Computed values

ωB97M-V//ωB97X-D3(BJ) run on gaseous VI3, name: vanadium triiodide finished: energy change of the anion on relaxation from the neutral geometry = -0.48 eV
rev-vdW-DF2//r2SCAN+rVV10 run on clean Ru(0001), TiCl4 adsorbed on a full inhibitor layer of bis(dimethylamino)dimethylsilane (bound by SiMe2(NMe2)2 → SiC6H17N2* + ½ H2; 1.9 per nm²), 1.57 nm² cell (remark: not checked against measurements; it binds more strongly between the inhibitors; the adsorbed precursor is ionized, so this holds only at about one per cell) finished: non-dissociative adsorption energy (negative if bound) = -0.79 eV
r2SCAN+rVV10 run on wurtzite AlN alloyed with Mg and Ti at 16.7% and 16.7% of the cation sites, respectively, (0001) film at -2% biaxial strain, one quasi-random Al32Mg8Ti8N48 cell (remark: not checked against measurements) finished: piezoelectrically stiffened longitudinal sound velocity along the c axis = 9.96 km/s
optB88-vdW//rev-vdW-DF2 run on elementary step Al(N(CH3)2)(CH3)* ⟶ Al(CH3)* + N(CH3)2* on Al/Sc-terminated Al3Sc(111) (remark: this method puts whole depositions too far uphill) finished: reaction energy relative to isolated adsorbed species, without coadsorbate interactions = 0.39 eV
r2SCAN+rVV10 run on free-standing (111) slab of nonpolar orthorhombic (Pbcn) HfO2 with 2 cation layers, indexed on a 4.9 × 5.7 × 5.2 Å cell, bare (remark: not checked against measurements) finished: effective coordination number (ECN) in cation layer 1 from the surface, top and bottom averaged = 4.8
HSE06 run on O at an interstitial site in amorphous In-Ga-Zn oxide (In:Ga:Zn = 1:3:2 at. ratio), at a site where it rests at charge 0 as a peroxide ion, with O bonded to Ga at 1.87 Å, Zn at 2.06 Å, Zn at 2.44 Å, and O bonded to Zn at 1.94 Å, Zn at 1.99 Å (remark: a learned potential made the glass; not checked against measurements, and a related check on crystals missed; the RPA puts such levels lower in energy; one site in one model) finished: (0/-2) transition level below the conduction band = 1.08 eV
r2SCAN run on amorphous InGaZnO4, In atom (neighbours O at 2.00, 2.05, 2.09 and 2.21 Å; nearest metal Zn at 2.96 Å; 2.36 Å from the defect) at an O vacancy (charge +2; the missing O was bonded to 3 In and 1 Zn; nearest metals In at 2.2 Å, Zn at 2.3 Å, In at 2.4 Å, In at 2.6 Å and Ga at 3.1 Å) (remark: not checked against measurements; a learned potential made the glass; without the cell's charged background, about 0.2 eV higher per unit of positive charge; with the core hole its sign may differ) finished: initial-state indium 1s core-electron binding energy minus its mean value in the film without defects = 0.78 eV, initial-state ΔBE(In 1s) vs. the same atom without the defect = 0.96 eV
ωB97M-V/SMD//B3LYP-D4 with no outer waters run on aqueous species Ru(C4H5O6)(H2O)4²⁺, octahedral, doublet, ligand bound by 1 alcohol O and 1 carboxyl O, protonated at alcohol O and carboxyl O ×2; ligand, in any protonation state: L-tartrate finished: E_HOMO = -9.826 eV, lowest unoccupied molecular orbital (LUMO) energy (state may be diffuse) = -1.007 eV, ΔG_solv (implicit solvent) = -889.6 kJ/mol, dipole moment (origin at the center of mass) = 11.00 D